r²SCAN+rVV10 predicts that NpNCl (R-3m) has a formation energy from the elements of -2.02 eV atom⁻¹.

r2SCAN predicts that Na3MnH6 (Fm-3m) has a formation energy from the elements of -0.20 eV atom⁻¹.

r2SCAN gives CeGeOS2 (P2_1/m) a formation energy from the elements of -1.86 eV atom⁻¹.

r²SCAN+U gives KPbFeOF6 (P2_1/m) a formation energy from the elements of -2.48 eV atom⁻¹.

r2SCAN gives Sc4MgC2Se (P-6m2) a formation energy from the elements of -0.89 eV atom⁻¹.

r2SCAN predicts that MoNiAsO (Pmmn) has a formation energy from the elements of -0.60 eV atom⁻¹.

r²SCAN+U predicts that FrCuMnF6 (P-1) has a formation energy from the elements of -2.59 eV atom⁻¹.

r²SCAN+rVV10 gives K2CeBiTe4 (P2/m) a formation energy from the elements of -1.19 eV atom⁻¹.